| Crystal | Space group | Case | Functional | Remark | Result |
|---|---|---|---|---|---|
| AlN | P6_3mc | ordered alloy with B substituting for 1 of 4 Al atoms, B4 parent lattice, cell formula Al3BN4, cell symmetry P3m1, total charge 0, complete (0001) planes of B, [0001] tensile test under uniaxial stress conditions | RPBE | - | σ_true (tension, ε = 15%) 44.2 GPa; σ_true (tension, ε = 16.2%) 43.9 GPa; σ_true (tension, ε = 17.5%) 42.4 GPa |
| Hf2Si | I4/mcm | random distribution of Si on the Hf sublattice, 6.2 defects per 100 lattice sites, i.e. 9% of the Hf sublattice, static lattice, directionally averaged | LDA + Kubo-Greenwood on PBEsol geometries | not checked against measurements | residual resistivity ρ0 107 uOhm cm; residual electrical resistivity normalized by defect concentration 17 μΩ cm per % of sites |
| CO* dissociation to C* and O* on Al3Ti(110) terminated by Al | - | - | harmonic transition-state theory on RPBE//rev-vdW-DF2 | - | log10(kf/s⁻¹) at 200 °C 1.3; log10(kf/s⁻¹) at 300 °C 3.1; log10(kf/s⁻¹) at 400 °C 4.4; log10 kb (s⁻¹ per site, unit coverages) at 300 °C -2.7; log10 of the reactive uptake coefficient per gas-surface collision at T = 300 °C -6.0 |
| Cu | Fm-3m | decohesion between adjacent (311) planes, fracture between adjacent planes of atoms initially 1.08 Å apart | r2SCAN | - | surface broken bond density Db 66.1 per nm²; longitudinal elastic constant normal to the plane 241 GPa |